Q: What does r2SCAN give for RhIrIn6 (space group Cmmm)?
A: The crystallographic density D_x is 9.14 g/cm³, the decomposition energy (negative if stable) is 0 meV per atom, the cohesive energy E_c is 3.70 eV/atom and the N(E_F) is 0.20 per eV per atom.

Task: estimate the r2SCAN result for Ni2Pd4AgAu3 (space group C2/m).
Answer: crystallographic density D_x 13.59 g/cm³, decomposition energy (negative if stable) 34 meV per atom, cohesive energy E_c 3.94 eV/atom and N(E_F) 0.45 per eV per atom

Task: estimate the r2SCAN result for MoO3 (space group R3c).
Answer: crystallographic density D_x 4.44 g/cm³, decomposition energy (negative if stable) 14 meV per atom and cohesive energy E_c 5.59 eV/atom
As measured, MoO3 (Pnma) has a density of 4.7 g/cm³ (298 K). As measured, MoO3 (orthorhombic, Pnma) has a cohesive energy of 2136 kJ/mol (atomization energy at 0 K).

Task: estimate the r2SCAN+rVV10 result for SrBe4SnO7 (space group P6_3mc, #186).
Answer: crystallographic density D_x 4.97 g/cm³, decomposition energy (negative if stable) -33 meV per atom and cohesive energy E_c 6.03 eV/atom

Q: What does r2SCAN+rVV10 give for Na2ZnH2Te (space group Pmmn, #59)?
A: The crystallographic density D_x is 3.46 g/cm³, the decomposition energy (negative if stable) is 22 meV per atom and the cohesive energy E_c is 2.39 eV/atom.

Task: estimate the r2SCAN result for TiMnSi2 (space group Pbam, #55).
Answer: crystallographic density D_x 5.01 g/cm³, decomposition energy (negative if stable) -16 meV per atom, cohesive energy E_c 4.89 eV/atom and N(E_F) 0.31 per eV per atom

Task: estimate the r2SCAN+rVV10 result for Rb5Ti24Cl29 (space group C2/m, #12).
Answer: crystallographic density D_x 3.42 g/cm³, decomposition energy (negative if stable) 39 meV per atom, cohesive energy E_c 4.33 eV/atom and N(E_F) 0.17 per eV per atom

Task: estimate the r2SCAN result for Mo3CrC4 (space group P-6m2, #187).
Answer: crystallographic density D_x 8.18 g/cm³, decomposition energy (negative if stable) 76 meV per atom, cohesive energy E_c 6.40 eV/atom and N(E_F) 0.26 per eV per atom

Q: What does r2SCAN+U give for Al3MoO6 (space group R32)?
A: The crystallographic density D_x is 4.88 g/cm³ and the decomposition energy (negative if stable) is 20 meV per atom.

Q: What does r2SCAN give for BaSr2Sc6Zr6Sb6S3 (space group Pmmn)?
A: The crystallographic density D_x is 5.50 g/cm³, the decomposition energy (negative if stable) is 27 meV per atom, the cohesive energy E_c is 4.89 eV/atom and the N(E_F) is 0.68 per eV per atom.

Task: estimate the r2SCAN+D4 result for Au5Bi2Sb4 (space group C2/c, #15).
Answer: crystallographic density D_x 11.37 g/cm³, decomposition energy (negative if stable) 52 meV per atom and N(E_F) 0.41 per eV per atom

Q: What does r2SCAN+rVV10 give for Sr2Ca5Zn2As2Se6 (space group P-3m1, #164)?
A: The crystallographic density D_x is 4.38 g/cm³, the decomposition energy (negative if stable) is 11 meV per atom and the cohesive energy E_c is 4.28 eV/atom.

Task: estimate the r2SCAN result for HfTaRu2 (space group Fm-3m, #225).
Answer: crystallographic density D_x 14.37 g/cm³, decomposition energy (negative if stable) 56 meV per atom, cohesive energy E_c 7.32 eV/atom and N(E_F) 0.76 per eV per atom

Q: What does r2SCAN give for CsPd2As2 (space group I4/mmm, #139)?
A: The crystallographic density D_x is 6.32 g/cm³, the decomposition energy (negative if stable) is 60 meV per atom, the cohesive energy E_c is 3.43 eV/atom and the N(E_F) is 0.46 per eV per atom.

Q: What does HSE06 give for Mg6Hf9N16 (space group P-42m)?
A: The crystallographic density D_x is 9.11 g/cm³ and the decomposition energy (negative if stable) is 24 meV per atom.

Q: What does r2SCAN+rVV10 give for Ba7Zn2In4Sn6Br2 (space group R-3m, #166)?
A: The crystallographic density D_x is 5.66 g/cm³, the decomposition energy (negative if stable) is 26 meV per atom, the cohesive energy E_c is 3.47 eV/atom and the N(E_F) is 0.18 per eV per atom.